According to rev-vdW-DF2, atomic Cl on PtSi(011), Si termination, axis convention b < a < c, precovered by 7.6 Pt per nm² (1.58 nm² cell) (remark: this method missed its lab check on clean surfaces; the surface itself rearranges; the layer has a lower arrangement that the search missed) has an E_ads (negative if bound) of -3.48 eV and a shift in adsorption energy vs. the clean surface (positive if weaker) of 0.33 eV.
According to RPBE//rev-vdW-DF2, SiH₂I₂ adsorbed on Ni/Si-terminated NiSi(111) precovered with 1.9 dmap per nm² (1.54 nm² cell, dmap: 1-dimethylamino-2-propoxide) (remark: the same calculation in rev-vdW-DF2 missed its lab check on clean surfaces; the layer has a lower arrangement that the search missed) has an E_ads (negative if bound) of 0.16 eV.
At the HSE06-D3//r2SCAN+rVV10 level, SiH(NMe2)3 adsorbed on Si(100)-(2×1), with one F on each dimer atom (coverage 0.85 per nm², intact) (remark: not checked against measurements) shows an adsorption energy E_ads (negative = exothermic) of -0.54 eV.
According to optB88-vdW//rev-vdW-DF2, an atomic Cl adsorbate on the Si termination of TaSi₂(101̄2) after preadsorption of CH₃O to a surface density of 7.9 per nm² (1.53 nm² cell) (remark: the same calculation in rev-vdW-DF2 missed its lab check on clean surfaces; the surface itself rearranges; the layer rearranges into a lower form than its reference; an adsorbed state may be short-lived; the layer has a lower arrangement that the search missed; the search may have missed a lower arrangement of the layer; may include a further rebuilding of the surface) has an E_ads (negative if bound) of -3.35 eV.
According to r2SCAN+rVV10//rev-vdW-DF2, CH₃CN on Si-precovered (16.1 nm⁻²), Si-terminated CoSi₂(111) (1.12 nm² cell) (remark: the same calculation in rev-vdW-DF2 missed its lab check on clean surfaces) has an E_ads (negative if bound) of -1.10 eV and a shift in adsorption energy vs. the clean surface (positive if weaker) of 0.41 eV.
At the RPBE//rev-vdW-DF2 level, Al(CH3CH(CH2)CH3)2Cl adsorbed on Al/Cu-terminated η2-CuAl(001) (axes b < c < a) (remark: the same calculation in rev-vdW-DF2 missed its lab check) shows an E_ads (negative if bound) of -0.33 eV and an E_form using solid Al and CH₄, HCl and H₂ gases as references of 4.92 eV.
At the ωB97M-V//r2SCAN+rVV10 level, BMe3 adsorbed on bare monoclinic HfO2(-111) (coverage 0.76 per nm², intact) (remark: not checked against measurements) shows an adsorption energy E_ads (negative = exothermic) of -1.42 eV.
According to ωB97M-V//r2SCAN+rVV10, benzenamine adsorbed on clean GaSb(110) (coverage 0.63 per nm², intact) (remark: the same calculation in r2SCAN+rVV10 missed its lab check) has an adsorption energy E_ads (negative = exothermic) of -1.33 eV.
According to RPBE//rev-vdW-DF2, AlCl3 adsorbed on Al-terminated γ-TiAl(110) precovered with 17.5 Al per nm² (1.37 nm² cell) (remark: the same calculation in rev-vdW-DF2 missed its lab check on clean surfaces) has an E_ads (negative if bound) of -0.74 eV and a shift in adsorption energy vs. the clean surface (positive if weaker) of 0.49 eV.
According to RPBE, OH adsorbed on the clean TaC(100) surface (coverage 0.78 per nm², intact) (remark: the same calculation in r2SCAN+rVV10 missed its lab check) has an adsorption energy E_ads (negative = exothermic) of -3.66 eV.
At the optB88-vdW//rev-vdW-DF2 level, CO/RhSi(011) (MnP-type, b < a < c setting, Si-terminated) with 3.8 Cl/nm² preadsorbed (1.58 nm² cell) (remark: the same calculation in rev-vdW-DF2 missed its lab check on clean surfaces) shows an E_ads (negative if bound) of -1.37 eV and a shift in adsorption energy vs. the clean surface (positive if weaker) of -0.13 eV.
According to RPBE-D3//r2SCAN+rVV10, benzenamine adsorbed on clean GaP(110) (coverage 0.80 per nm², intact) (remark: the same calculation in r2SCAN+rVV10 missed its lab check) has an adsorption energy E_ads (negative = exothermic) of -1.22 eV.
According to HSE06-D3//r2SCAN+rVV10, H₂ adsorbed on OH/H₂O-terminated GaN(0001), 3 OH and 1 H₂O per 4 top Ga atoms (coverage 0.95 per nm², intact) (remark: not checked against measurements; the slab has an unscreened polarization field; the surface is metastable, as it has a lower form) has an adsorption energy E_ads (negative = exothermic) of -0.09 eV.
According to rev-vdW-DF2, H₂O₂ adsorbed on the (111) surface of iridium precovered with 1.9 hfac per nm² (1.61 nm² cell, hfac: hexafluoroacetylacetonate) (remark: this method missed its lab check on clean surfaces; an adsorbed state may be short-lived) has an E_ads (negative if bound) of -0.88 eV.
According to optB88-vdW//rev-vdW-DF2, (CH3)3CNH2 adsorbed on Ru(0001) precovered with 1.3 PhEt per nm² (1.59 nm² cell, PhEt: ethylbenzene) (remark: the same calculation in rev-vdW-DF2 missed its lab check on clean surfaces) has an E_ads (negative if bound) of -1.29 eV.
According to rev-vdW-DF2, Al(CH₃)₂Cl on Al-precovered (14.9 nm⁻²), Al-terminated RuAl(100) (1.07 nm² cell) (remark: this method missed its lab check on clean surfaces; the layer is metastable) has an E_ads (negative if bound) of -1.20 eV and a shift in adsorption energy vs. the clean surface (positive if weaker) of 0.58 eV.
At the r2SCAN+rVV10 in VASP level, hexafluorobutadiene adsorbed on W(110), with half a layer of O in threefold hollows (2×1) (coverage 0.88 per nm², intact) (remark: not checked against measurements) shows an adsorption energy E_ads (negative = exothermic) of -0.91 eV.
At the RPBE//rev-vdW-DF2 level, MoCl4 adsorbed on Si-terminated Mo3Si(110) precovered with 5.9 I per nm² (1.35 nm² cell) (remark: the same calculation in rev-vdW-DF2 missed its lab check on clean surfaces) shows an E_ads (negative if bound) of 0.41 eV.
According to r2SCAN+rVV10//rev-vdW-DF2, NiCp(NO) adsorbed on Ni-terminated δ-Ni2Si(100) (axes b < a < c) precovered with 4.8 I per nm² (1.05 nm² cell) (remark: the same calculation in rev-vdW-DF2 missed its lab check on clean surfaces) has an E_ads (negative if bound) of -1.79 eV.
At the RPBE//rev-vdW-DF2 level, MoOCl₄ adsorbed on Mo(321) already carrying 7.2 CO adsorbates per square nanometre (1.11 nm² cell) (remark: the same calculation in rev-vdW-DF2 missed its lab check on clean surfaces; the layer rearranges into a higher form than its reference, and a lower one may exist; it may split as it lands) shows an E_ads (negative if bound) of -2.26 eV and a shift in adsorption energy vs. the clean surface (positive if weaker) of 2.39 eV.
At the r2SCAN+rVV10 in VASP level, Si₂H₆ on clean hexagonal La₂O₃(0001) (coverage 0.83 per nm², intact) (remark: not checked against measurements; at best metastable, as a reacted form is lower in r2SCAN+rVV10) shows an adsorption energy E_ads (negative = exothermic) of -0.70 eV.
According to r2SCAN+rVV10, hexafluoroacetylacetone (enol) adsorbed on bare wurtzite ZnO(10-10) (coverage 0.75 per nm², intact) (remark: not checked against measurements; at best metastable, as a reacted form is lower in r2SCAN+rVV10) has an adsorption energy E_ads (negative = exothermic) of -2.02 eV.
According to r2SCAN+rVV10, RuO4 adsorbed on bare Pd(111) (coverage 0.95 per nm², intact) (remark: this method missed its lab check) has an adsorption energy E_ads (negative = exothermic) of -2.55 eV.
At the rev-vdW-DF2//r2SCAN+rVV10 level, ZnEt2 adsorbed on Ge(110), with one H on each top Ge atom (coverage 0.74 per nm², intact) (remark: not checked against measurements) shows an adsorption energy E_ads (negative = exothermic) of -0.41 eV.